Computed values

We ran HSE06 on r2SCAN geometries on the metal with the most spin at interstitial H (charge 0; with a neutral H atom or a hole on O) in In-Zn-O in the amorphous phase (In:Zn at. ratio 1:5) (remark: a learned potential made the glass; the isotropic part lacks core polarization; such forms are almost never the stable ones; some sites aren't minima in HSE06; some sites ionize in HSE06) and found that its isotropic ⁶⁷Zn hyperfine coupling (mean over 10 sites where that is Zn) is -39.0 MHz, its isotropic ⁶⁷Zn hyperfine coupling (lowest of 10 sites where that is Zn) is -58.0 MHz, its isotropic ⁶⁷Zn hyperfine coupling (highest of 10 sites where that is Zn) is 5.0 MHz and its scatter (1σ) of the isotropic ⁶⁷Zn hyperfine coupling (over 10 sites where that is Zn) is 22 MHz.
We ran r2SCAN+rVV10 on a 3-atom Au cluster on Si(111), with one H on each top Si atom (lowest form found, including any reaction with the surface) (remark: it reacts with the surface, and a lower structure may well be missing) and found that its shortest Au-Au distance within the cluster is 2.64 Å, its shortest distance to a surface H atom is 1.71 Å, its net Hirshfeld spin moment on the cluster is 0.4 μB and its adhesion energy against the free cluster frozen in this shape (positive if bound) is 4.08 eV.
When a C atom (bonded to 2 C, and to 3 Mo of the surface; one of 2 alike) of intact adsorbed 3-hexyne on clean Mo(110) (at a coverage of 0.89/nm²) is calculated with PBEsol ΔSCF on r2SCAN+rVV10 geometries (remark: not checked against measurements), the core-level C 1s binding-energy shift (relative to C bonded to 2 C in gaseous hexyne, after adding the adsorbate-free surface's work function) is -1.11 eV.
We ran LDA on Ca and Hf co-doped wurtzite AlN (12.5% and 12.5% of cation sites, respectively) (0 GPa, Al36Ca6Hf6N48 quasirandom supercell, single configuration) and found that its static permittivity perpendicular to c (at fixed strain) is 9.62 and its static permittivity along c (at fixed strain) is 12.23.
We ran transition-state theory on RPBE//r2SCAN+rVV10 on the etch step (*O)3SiBr + HF(g) → (*O)2SiBrF + *OH (HF breaking the Si-O back bond) on OH-terminated SiO2(101) (α-cristobalite, single silanols, 4.9 OH nm⁻²) (computational cell spanning 1.63 nm² in the surface plane) (remark: r2SCAN+rVV10 missed its lab check on barriers) and found that its log10 of the rate of crossing the barrier in s⁻¹ (from the gas at 1 Torr, per free site, 25 °C) is -20.5, its log10 of the rate of crossing the barrier in s⁻¹ (from the gas at 1 Torr, per free site, 250 °C) is -10.7, its log10 of the rate of crossing the barrier in s⁻¹ (from the gas at 1 Torr, per free site, 600 °C) is -5.5, its log10 of the rate constant of crossing the barrier in s⁻¹ (from the adsorbed state, 25 °C) is -15.0, its log10 of the rate constant of crossing the barrier in s⁻¹ (from the adsorbed state, 250 °C) is -3.4 and its log10 of the rate constant of crossing the barrier in s⁻¹ (from the adsorbed state, 600 °C) is 2.8.
When the reaction Si-O + HF → Si-F + H-O of one molecule with one Si-O bond in organosilicate glass (SiCOH) with one methyl group to each Si (modelled as Si22C22O33H66) (at one 1.62 Å bond picked as typical, with the attacked Si bonded to 3 O and 1 C, and the leaving O to 2 Si at an angle of 150° to the bond) is calculated with r2SCAN on r2SCAN+rVV10 geometries (remark: not checked against measurements; the glass is a bond-switching model), the energy of the molecule beside the bond before it reacts (relative to the free gas and the empty glass) is -0.40 eV.
We ran r2SCAN+rVV10 on the reaction MoCl5 → MoCl4* + Cl* at a full inhibitor layer of aniline (bound by aniline + OH* → C6H6N* + H2O; 3.9 per nm²) on amorphous Ta2O5 with 4.7 OH/nm² (cell footprint 1.27 nm²) (remark: not checked against measurements; from a constrained structure, not a true saddle; one patch of a glass that a learned potential made; the constraint may raise the top; the slab has a lower form) and found that its transition-state energy (relative to the separated reactants) is 1.18 eV.
We ran r2SCAN+rVV10 on the band of the antisymmetric Ge-H stretch of GeH2 bonded to two Ge (2 modes per cell) at the reacting site before the step H* + H* → H2(g) (with both atoms from the first of two neighbouring top atoms that aren't dimerised (GeH-H and GeH-H); each site atom also has an outer H) on H/Ge(001)-(2×1) (cell covering 2.6 square nanometres) and found that its harmonic wavenumber of the band's lowest mode is 2097 cm-1, its harmonic wavenumber of the band's highest mode is 2111 cm-1, its harmonic wavenumber (as seen by a field normal to the surface) is 2111 cm-1 and its harmonic wavenumber (as seen by a field parallel to the surface) is 2097 cm-1.
We ran PBEsol on HSE06 geometries on the H_i-Cu_Zn associate in B4 zinc oxide (charge +1, spin 1/2, about Cs symmetry, nucleus: O with 4 Zn at 1.97 to 1.98 Å, 5.14 Å from the atom with the most spin) and found that its isotropic ¹⁷O hyperfine coupling a is -2.12 MHz, its axial ¹⁷O hyperfine coupling b (A∥ = a + 2b) is -2.01 MHz, its quadrupole coupling eQVzz/h of ¹⁷O is -0.65 MHz and its net spin on the atom (in its Voronoi cell) is 0.012 electrons.
We ran HSE06 ΔSCF on r2SCAN+rVV10 geometries on a C atom (in C2H5Zn; bonded to 2 H, C and Zn) of reacted ZnEt2 (split into C2H5Zn (on O) and C2H5 (on Al)) on amorphous Al2O3 with 7.2 OH per nm² (coverage 0.45 per nm²) (remark: its lab check passed, but had no case like this; one small patch, and a learned potential made the glass; the surface is metastable, as it has a lower form; other products may be lower) and found that its core-level C 1s binding energy (from the vacuum level of the adsorbate-free surface, calibrated to one measured line) is 288.49 eV.
When the gas-phase dissociative ionization e⁻ + TeMe → Te⁺ + CH3 + 2 e⁻ is calculated with r2SCAN-D4//ωB97X-D3(BJ) (remark: not checked against measurements), the thermochemical threshold energy at 0 K is 11.16 eV.
When dissociation of adsorbed SiF3I into adsorbed SiF3 and an adsorbed I atom on Si-terminated IrSi(011) (axes b < a < c) is calculated with harmonic transition-state theory on RPBE//rev-vdW-DF2 (remark: the reactant is unbound in this method, so this means little), the log10 of the forward rate constant in s⁻¹ (200 °C) is 4.3, the log10 of the forward rate constant in s⁻¹ (300 °C) is 5.7 and the log10 of the forward rate constant in s⁻¹ (400 °C) is 6.6.
We ran B3LYP-D4/C-PCM with 12 explicit outer waters on [Sc(OH)2(H2O)4]⁺(aq) (geometry: octahedral, multiplicity: 1) and found that its mean bond length from Sc to hydroxide is 1.996 Å, its mean bond length from Sc to water is 2.222 Å, its mean number of hydrogen bonds donated to the outer waters is 9.5 and its mean number of hydrogen bonds accepted from the outer waters is 3.5.
When an O atom (neighbours Zn at 1.83 Å (which has 3 O), In at 2.16 Å (5 O), In at 2.21 Å (5 O); 3.89 Å from the defect) at an O vacancy (charge +1; the missing O was bonded to 3 In and 1 Ga; nearest metals In at 2.3 Å, Ga at 2.3 Å, In at 2.4 Å, In at 2.5 Å and In at 3.6 Å) in InGaZnO4 in a low-density amorphous state at 4.75 g/cm³ is calculated with LAK on r2SCAN geometries (remark: a learned potential made the glass; this form is never the stable one in HSE06), the net s spin on the atom (in its PAW sphere) is 0.004 electrons and the net p spin on the atom (in its PAW sphere) is 0.070 electrons.
When a 5-atom Ir cluster on monolayer WSe2 (lowest form found, unreacted with the surface) is calculated with rev-vdW-DF2 (remark: the same calculation in r2SCAN+rVV10 missed its lab check), the binding energy per atom against isolated adatoms (positive if bound) is 1.86 eV, the energy to detach one atom as an isolated adatom is 3.21 eV, the energy per atom relative to the bulk metal is 3.01 eV and the binding energy per atom against free atoms (positive if bound) is 4.70 eV.
We ran LAK on r2SCAN geometries on an O atom (neighbours Zn at 1.91 Å (which has 3 O), Zn at 1.97 Å (4 O), Zn at 1.99 Å (4 O), In at 2.42 Å (6 O); 2.49 Å from the defect) at an O vacancy holding two H (charge +1; as two H on metals; the missing O was bonded to 2 In and 2 Zn; nearest metals Zn at 1.8 Å, Zn at 2.4 Å, In at 2.5 Å, In at 2.6 Å and Zn at 2.7 Å) in amorphous In-Zn oxide (In:Zn = 1:3) (remark: a learned potential made the glass; the structure isn't a minimum in HSE06; this form is never the stable one in HSE06) and found that its isotropic ¹⁷O hyperfine coupling is -32.6 MHz, its principal ¹⁷O hyperfine value (smallest in size) is -8.9 MHz, its principal ¹⁷O hyperfine value (middle in size) is -9.2 MHz and its principal ¹⁷O hyperfine value (largest in size) is -79.8 MHz.
We ran rev-vdW-DF2//r2SCAN+rVV10 on the reaction O-H* + MoO2Cl2 → O-MoO2Cl* + HCl on hydroxylated monoclinic ZrO2(-111), with 4.5 bridging OH per nm² (1.33 nm² cell) (remark: not checked against measurements) and found that its reaction energy (from the separated reactants to the adsorbed products) is -2.25 eV, its reaction energy (from the separated reactants to the separated products) is -1.67 eV and its desorption energy of the gaseous product is 0.58 eV.
We ran ωB97M-V/SMD//B3LYP-D4 with 12 explicit outer waters on the aqueous equilibrium [ScF5(H2O)]²⁻ + F⁻ ⇌ [ScF6]³⁻ + H2O (remark: this method missed its lab check; the method's mean absolute error on like measurements is 1.8 log units) and found that its log10 of the binding constant at 25 °C is -2.4 and its standard Gibbs energy of reaction at 25 °C is 13.6 kJ/mol.
We ran ωB97X-D3(BJ) on gaseous HOBr (name: hypobromous acid) and found that its zero-point energy is 0.355 eV.
When the reaction Ta(CH3)3Cl* → Ta(CH3)3* + Cl* on Al-terminated Al3Ta(110) is calculated with r2SCAN+rVV10//rev-vdW-DF2 (remark: the same calculation in rev-vdW-DF2 missed its lab check), the activation barrier from the adsorbed reactant is 0.56 eV.
We ran r2SCAN+rVV10 on wurtzite AlN containing 16.7 at.% lutetium relative to total cations ((0001) film under +1% biaxial strain, one quasirandom Al40Lu8N48 supercell, lowest of the unconstrained polarization-reversal paths found, 48 f.u. reversed) and found that its volume per cation site (at the transition state) is 22.89 Å³, its c/a ratio (at the transition state) is 1.555 and its computed band gap (at the transition state) is 3.5 eV.
We ran r²SCAN on Cl-for-Al substitution at the (211) twin boundary in θ-CuAl2 (solute on the roomiest Al site, 0.74 nm² of boundary per solute atom) (remark: not checked against measurements; the solute relaxes over 1 Å off that site) and found that its segregation energy from a substitutional site in bulk CuAl2 (negative if bound) is -0.69 eV.
We ran r2SCAN on r2SCAN+rVV10 geometries on a surface Rh atom (bonded to 9 Rh, and to P of the adsorbate; 0.1 Å above the adsorbate-free surface's top heavy atom) beside reacted PH3 (split into HP (on Rh) and 2 × H (on Rh)) on clean Rh(111) (at a coverage of 1.01/nm²) (remark: other products may be lower) and found that its Bader charge of Rh (ground state) is -0.11 e and its Bader charge of Rh (with the core hole, counting its charge) is -0.22 e.
We ran B2GP-PLYP-D3(BJ)//ωB97X-D3(BJ) on the gas-phase dissociative electron attachment e⁻ + RuHCl → RuCl + H⁻ (remark: not checked against measurements; a ground state's spin is unsure) and found that its thermochemical threshold energy at 0 K is 1.79 eV.